DFT results

We ran transition-state theory on RPBE with r2SCAN+rVV10's prefactor on a single Ag adatom at an A step (with a square microfacet) of Ir(111) (remark: the same calculation in r2SCAN+rVV10 missed its lab check on barriers; only a scale, as the barrier is under 3 kT) and found that its per-path rate constant for adatom hopping on the terrace at 100 °C is 8.5e+10 s⁻¹, its per-path rate constant for adatom hopping on the terrace at 250 °C is 1.9e+11 s⁻¹ and its per-path rate constant for adatom hopping on the terrace at 400 °C is 2.9e+11 s⁻¹.

When a single adatom of In at a step of type A (square microfacet) on Au(111) is calculated with transition-state theory on RPBE with r2SCAN+rVV10's prefactor (remark: the same calculation in r2SCAN+rVV10 missed its lab check on barriers; only a scale, as the barrier is under 3 kT), the per-path rate constant for adatom hopping on the terrace at 25 °C is 1.7e+11 s⁻¹, the per-path rate constant for adatom hopping on the terrace at 100 °C is 2.4e+11 s⁻¹, the per-path rate constant for adatom hopping on the terrace at 250 °C is 3.6e+11 s⁻¹ and the per-path rate constant for adatom hopping on the terrace at 400 °C is 4.5e+11 s⁻¹.

When a single Sn adatom at a close-packed step of Pt(100) is calculated with transition-state theory on r2SCAN+rVV10 (remark: this method missed its lab check on barriers; the program warned about an electronic state), the per-path rate constant for adatom hopping on the terrace at 25 °C is 0.022 s⁻¹, the per-path rate constant for adatom hopping on the terrace at 100 °C is 15 s⁻¹, the per-path rate constant for adatom hopping on the terrace at 250 °C is 25000 s⁻¹ and the per-path rate constant for adatom hopping on the terrace at 400 °C is 1.5e+06 s⁻¹.